Sr2TiVO6 [P4/mmm], +1.6% biaxial strain in the (100) plane, other dimensions held | DFT-PBE | average nearest-neighbor distance ⟨dNN⟩: 2.122 Å | shortest Sr–neighbor distance in the first coordination shell: 2.766 Å | maximum distance from Sr to its first-shell neighbors: 2.810 Å
ordered Sc0.625Al0.125In0.25N [P2, No. 3], -2.25% equibiaxial strain in (001), other strain components zero | DFT-PBEsol | average nearest-neighbor distance ⟨dNN⟩: 2.144 Å | shortest In–neighbor distance in the first coordination shell: 2.234 Å | maximum distance from In to its first-shell neighbors: 2.377 Å
ZrCu [R-3m, No. 166], at the lattice parameters of TiCu | DFT-PBE | average nearest-neighbor distance ⟨dNN⟩: 2.715 Å | average of the 12 shortest interatomic distances from the Zr site: 2.742 Å
rhombohedral perovskite rubidium germanium iodide, biaxial ε∥ = +1.5%, (10-10) plane | DFT-PBEsol (remark: doubtful: the k-mesh, or the interpolation on it, may be too coarse) | average nearest-neighbor distance ⟨dNN⟩: 3.062 Å | shortest I–neighbor distance in the first coordination shell: 2.816 Å | maximum distance from I to its first-shell neighbors: 3.049 Å
ordered W0.25Mo0.75Se0.75Te1.25 [P3m1, No. 156], +1.12% shear, axes [1-100] and [0001] | rev-vdW-DF2 | average nearest-neighbor distance ⟨dNN⟩: 2.655 Å | shortest Te–neighbor distance in the first coordination shell: 2.713 Å | maximum distance from Te to its first-shell neighbors: 2.725 Å
beta-InGaO3, +1.6% equibiaxial strain in (001), other strain components zero | DFT-PBEsol | average nearest-neighbor distance ⟨dNN⟩: 1.916 Å | shortest In–neighbor distance in the first coordination shell: 2.122 Å | maximum distance from In to its first-shell neighbors: 2.281 Å
TaSe2 (tantalum diselenide), 2D sheet, uniaxially strained by -3% along a shortest lattice vector | DFT-PBEsol | average nearest-neighbor distance ⟨dNN⟩: 2.569 Å | vertical distance between the top and bottom atoms: 3.361 Å | shortest Se–neighbor distance in the first coordination shell: 2.569 Å | maximum distance from Se to its first-shell neighbors: 2.594 Å | in-plane strain perpendicular to the loading direction: 0.954 %
ordered Ge0.25Si0.75 [P2/m, No. 10], at the lattice parameters of SnSi3 | DFT (r2SCAN) | average nearest-neighbor distance ⟨dNN⟩: 2.455 Å | average of the 4 shortest interatomic distances from the Ge site: 2.504 Å
ordered Cd0.8Zn0.2Te [Cm, No. 8], -1.5% equibiaxial strain in (001), other strain components zero | DFT-PBEsol | average nearest-neighbor distance ⟨dNN⟩: 2.704 Å | shortest Zn–neighbor distance in the first coordination shell: 2.602 Å | maximum distance from Zn to its first-shell neighbors: 2.634 Å
ordered Si0.5Ge0.125Sn0.375 [P2, No. 3], +2.25% shear, axes [001] and [010] | DFT-PBEsol | average nearest-neighbor distance ⟨dNN⟩: 2.474 Å | shortest Si–neighbor distance in the first coordination shell: 2.400 Å | maximum distance from Si to its first-shell neighbors: 2.600 Å
NbSnS2Se2 [P3m1, No. 156], +1.6% equibiaxial strain in (0001), other strain components zero | rev-vdW-DF2 | average nearest-neighbor distance ⟨dNN⟩: 2.598 Å | shortest S–neighbor distance in the first coordination shell: 2.529 Å | maximum distance from S to its first-shell neighbors: 2.595 Å
MgCoO2 [Pmc2_1, No. 26], -2.25% equibiaxial strain in (001), other strain components zero | DFT-PBEsol | average nearest-neighbor distance ⟨dNN⟩: 1.920 Å | shortest O–neighbor distance in the first coordination shell: 1.916 Å | maximum distance from O to its first-shell neighbors: 1.953 Å
In6P5As [Cm, No. 8], uniaxial strain ∥ [001]: +2%, transverse dimensions constant | DFT-PBEsol | average nearest-neighbor distance ⟨dNN⟩: 2.561 Å | shortest As–neighbor distance in the first coordination shell: 2.620 Å | maximum distance from As to its first-shell neighbors: 2.639 Å
Ti4CoAlN2 [P-6m2, No. 187], uniaxial strain ∥ [0001]: +3%, transverse dimensions constant | DFT (r2SCAN) | average nearest-neighbor distance ⟨dNN⟩: 2.254 Å | shortest Ti–neighbor distance in the first coordination shell: 2.086 Å | maximum distance from Ti to its first-shell neighbors: 2.104 Å
InB2N3, 2D sheet, uniaxial strain of +1.5% in the sheet plane, transverse to the shortest primitive vector | DFT (LDA) | average nearest-neighbor distance ⟨dNN⟩: 1.555 Å | vertical distance between the top and bottom atoms: 0.000 Å | shortest In–neighbor distance in the first coordination shell: 2.010 Å | maximum distance from In to its first-shell neighbors: 2.012 Å | in-plane strain perpendicular to the loading direction: -0.611 %
SrPbTi2O6 [Imm2], +3% uniaxial strain along [001], other dimensions held | DFT-PBE | average nearest-neighbor distance ⟨dNN⟩: 2.001 Å | shortest Pb–neighbor distance in the first coordination shell: 2.473 Å | maximum distance from Pb to its first-shell neighbors: 3.416 Å